DFT results

| crystal | symmetry | case | theory | remark | result |
|---|---|---|---|---|---|
| bare Cu(111) slab | - | reaction C2H3O2* → C2H3O* + O* at a full inhibitor layer of acetic acid (bound by AcOH → C2H3O2* + ½ H2; 6.7 per nm²), 1.48 nm² of surface per supercell | transition-state theory on rev-vdW-DF2//r²SCAN+rVV10 | r2SCAN+rVV10 missed its lab check on layers' densities and losses; faster ways of decomposing weren't searched; the product can fall back, so it assumes a further step that takes 1 s; the products may lie far above their lowest places | log10 of the net rate per site in s⁻¹, ignoring competing reactions (150 °C) -27.2; log10 of the net rate per site in s⁻¹, ignoring competing reactions (250 °C) -22.0; log10 of the net rate per site in s⁻¹, ignoring competing reactions (350 °C) -18.5; log10 of the net rate per site in s⁻¹, ignoring competing reactions (450 °C) -15.9 |
| orthorhombic trinickel boride | Pnma | at the r2SCAN equilibrium geometry, lattice constants ordered c < a < b | r²SCAN + Boltzmann transport with a constant mean free path | this method missed its lab check; the bands' parts of the mean Hall coefficient nearly cancel, so unequal scattering could change even its sign | apparent carrier density from the size of the mean Hall coefficient at 295 K 9.80 ×10²² cm⁻³; Hall mobility at 295 K per nm of mean free path 0.605 cm²/(V s) |
| B-substituted GaN in the zinc blende structure, with a B cation site fraction of 2.08% | - | σ = 0, single SQS configuration, Ga<sub>47</sub>BN<sub>48</sub> | GGA-PBEsol | not checked against measurements | lattice constant a 4.479 Å |
| amorphous SiO<sub>2</sub> with a surface OH density of 4.1 nm⁻² | - | surface O atom (bonded to 2 Si, and to Zr of the adsorbate; 1.2 Å below the adsorbate-free surface's top heavy atom; one of 2 alike) beside intact adsorbed Zr(NMe2)4, areal coverage of 0.69 per square nanometer | r²SCAN ΔSCF on r²SCAN+rVV10 geometries | its lab check passed, but had no case like this; one small patch, and a learned potential made the glass; the surface is metastable, as it has a lower form; at best metastable, as a reacted form is lower | core-level O 1s binding energy (from the vacuum level of the adsorbate-free surface, calibrated to one measured line) 537.52 eV; core-level O 1s binding-energy shift (relative to the substrate's own line) -0.68 eV; initial-state part of the O 1s shift (relative to the substrate's own line) -0.35 eV; final-state (screening) part of the O 1s shift (relative to the substrate's own line) -0.33 eV |
| gaseous NiH(EtCp) | - | - | r²SCAN-D4//ωB97X-D3(BJ) | the singlet is spin-contaminated, so the true gap may be twice this | energy of the singlet relative to the triplet 26.2 kJ/mol |
| bare Ru(0001) | - | reaction C4H7O2* → C4H7O* + O* at a full inhibitor layer of butanoic acid (bound by nPrCOOH → C4H7O2* + ½ H2; 6.3 per nm²), 1.57 nm² cell | r²SCAN+rVV10 | - | C-O distance at the transition state (a bond that the reaction breaks) 1.75 Å; lower bound on the transition state's imaginary frequency 408 cm-1; zero-point correction to the activation barrier -0.09 eV |
| low-density a-InGaZnO<sub>4</sub> model with ρ = 4.75 g·cm⁻³ | - | Zn atom (bonded to 4 O; 3.59 Å from the defect) at interstitial H (charge -1; as H on metal; nearest metals In at 1.7 Å, In at 3.0 Å, Ga at 3.2 Å, In at 3.3 Å and Zn at 3.6 Å) | r²SCAN | such values missed their lab check; a learned potential made the glass; usually not the lowest form at this charge | quadrupole coupling C_Q of ⁶⁷Zn -16.8 MHz; field-gradient asymmetry η 0.12 |
| cubic silicon carbide | F-43m | tensile loading in the [100] direction, uniaxial stress state | r²SCAN | - | strain energy (at 30% tensile strain) 994.7 meV/atom; strain energy (at 32.5% tensile strain) 1146.2 meV/atom; strain energy (at 35% tensile strain) 1300.6 meV/atom; strain energy (at 37.5% tensile strain) 1454.8 meV/atom; strain energy (at 40% tensile strain) 1605.2 meV/atom |
| inward diffusion of C at the Si-terminated TaSi2(10-12) surface | - | 1.0 C atoms/nm², from its most stable site on the surface to that up to 2.15 Å deep | r²SCAN+rVV10 on rescaled rev-vdW-DF2 geometries | not checked against measurements | overall barrier (without zero-point energy) 1.05 eV |
| structural model 3 of SiO<sub>2</sub> on (001)-oriented Si | - | mean line of the regular Si atoms inside the Si in a stack | r²SCAN ΔSCF on HSE06 geometries | one small model of the interface | core-level Si 2p binding energy (from the valence band maximum of Si, calibrated to one measured line) 99.28 eV |
| HfO<sub>2</sub>/SiO<sub>2</sub>/strained-Si<sub>0.75</sub>Ge<sub>0.25</sub>(001) stack (Si in-plane lattice parameter) | - | Si atom (bonded to 4 O at 1.62 to 1.64 Å; 1.8 Å into the amorphous SiO2 from the Si0.75Ge0.25/SiO2 interface at the channel's upper face) in a stack | HSE | one small model of the interface; the alloy is an ordered stand-in | intrinsic-atomic-orbital (IAO) charge of Si (ground state) 1.83 e |
| S substituting for Ni at the Σ11 (113)[1-10] symmetric tilt grain boundary in fluorite NiSi2 | - | one solute atom per 0.72 nm² | RPBE | not checked against measurements | Rice-Wang change in the work of separation per solute atom (negative if embrittling) (solute at its most stable site on either fracture surface) -1.86 eV |
| NiSi | Pnma | (101) surface, outer planes as cut: Ni/Ni/Ni/Ni at depths of 0.0/0.1/1.4/1.5 Å, axes: 5.2 × 3.4 × 5.6 Å | optB88-vdW//rev-vdW-DF2 | not checked against measurements | surface energy (at mid-range chemical potentials) 3.33 J/m² |
| perovskite SrTiO3 with 1 Ca for Sr in 8 formula units | - | stress-free, space group P1, pseudocubic axes a ≤ b ≤ c, single domain at 0 K and fixed strain | GGA-PBEsol | the same calculation in r2SCAN+rVV10 missed its lab check; functionals disagree on whether it's polar; seems to include a switch that may be irreversible; the cell is polar, so this may be a frozen ferroelectric's response; omits the quantum motion that keeps real SrTiO3 non-polar | permittivity between fields of ±1 MV/cm (along c) 231; polarization induced by 1 MV/cm (along c, in the stiffer sense) 17.53 μC/cm²; energy density stored at 1 MV/cm (along c, in the stiffer sense) 6.26 J/cm³; polarization induced by 1 MV/cm (along c, in the softer sense) 23.23 μC/cm²; energy density stored at 1 MV/cm (along c, in the softer sense) 6.79 J/cm³ |
| fcc rhodium(111) electrodes sandwiching roughly 5 Å of melt-quenched TiN | - | most stable of 3 small sampled cells, bottom-to-top order, close-packed rows aligned, the two electrodes aligned | PBEsol + Landauer transport | the same calculation in r2SCAN missed its lab check on sharp joins of pure metals; a learned potential made the glass; the film has reacted with the leads | specific resistance 2.86 fΩ m²; mean electron reflection probability 86.3 %; Landauer conductance per area 0.3014 ×10¹⁵ S/m² |
| the gas-phase dissociative ionization e⁻ + AlH2(OEt) → AlH(OEt)⁺ + H + 2 e⁻ | - | - | CCSD(T)//ωB97X-D3(BJ) | not checked against measurements | thermochemical threshold energy at 0 K 10.32 eV |
| ionizing electron–TeCl(NCO) collision in the gas phase that yields the TeCl cation, a neutral NCO fragment and 2 free electrons | - | - | B2GP-PLYP-D3(BJ)//ωB97X-D3(BJ) | not checked against measurements | thermochemical threshold energy at 0 K 11.38 eV |
| amorphous oxide with a metal composition of In:Ga:Zn = 1:1:2 | - | O atom (neighbours Ga at 1.81 Å (which has 3 O), In at 2.10 Å (6 O), In at 2.25 Å (6 O); 2.85 Å from the defect) at an O vacancy (charge +1; the missing O was bonded to 1 Ga and 3 Zn; nearest metals Ga at 1.8 Å, Zn at 2.1 Å, Zn at 2.2 Å, Zn at 2.2 Å and In at 2.9 Å) | r²SCAN | not checked against measurements; a learned potential made the glass; it may ionize in a larger cell; this form is never the stable one in HSE06 | isotropic ¹⁷O hyperfine coupling -45.7 MHz; principal ¹⁷O hyperfine value (smallest in size) -34.2 MHz; principal ¹⁷O hyperfine value (middle in size) -34.9 MHz; principal ¹⁷O hyperfine value (largest in size) -68.0 MHz |
| gaseous RuH2(PF3)2 | - | name: dihydridobis(trifluorophosphine)ruthenium | ωB97M-V//ωB97X-D3(BJ) | - | Ru 4d share of the orbital emptied by vertical ionization 99 %; root-mean-square radius of the orbital emptied by vertical ionization 1.1 Å |
| isolated slab with 10 metal-atom layers built from bulk P21/c HfO<sub>2</sub> in the (-111) orientation | - | nothing adsorbed on either face | r²SCAN+rVV10 | not checked against measurements | surface energy (mean of both faces) 1.50 J/m²; energy relative to the bulk monoclinic (P21/c) phase 204.3 meV per cation; magnitude of the difference between its faces' vacuum levels 0.00 eV |
| cubic molybdenum | Im-3m | interstitial C-C pair, 108-site cell, pair separation 2.86 Å, 2 common host neighbours, 6 Mo neighbours for each C | RPBE on rescaled r²SCAN geometries | not checked against measurements; the interaction reaches far, so further shells and periodic images may matter | binding energy (positive if they attract) 0.326 eV |
| Sn on B's site beside an adatom of H in free-standing monolayer h-BN | - | - | HSE | depends on the cell's size; not checked against measurements | binding energy (positive if they attract) (between neutral defects) 4.04 eV |
| gaseous iBu | - | name: isobutyl radical | B2GP-PLYP-D3(BJ)//ωB97X-D3(BJ) | - | adiabatic electron affinity -0.01 eV |
| organosilica glass (SiCOH) with equimolar CH3 and Si (model composition Si<sub>22</sub>C<sub>22</sub>O<sub>33</sub>H<sub>66</sub>) | - | reaction Si-CH3 + H2 → Si-H + CH4 of one molecule with one Si-CH3 bond, a single typical 1.85 Å bond between the attacked Si (bound to 3 O, 1 C) and the leaving C (bound to 3 H, 1 Si, angles to the bond 110°, 111°, 112°) | r²SCAN+rVV10 | this method missed its lab check on reaction energies; the glass is a bond-switching model | free energy of reaction (each gas at 1 bar, with the by-product removed to the gas, 25 °C) 0.02 eV; free energy of reaction (each gas at 1 bar, with the by-product removed to the gas, 400 °C) -0.02 eV; free energy of reaction (each gas at 1 bar, with the by-product removed to the gas, 900 °C) -0.02 eV |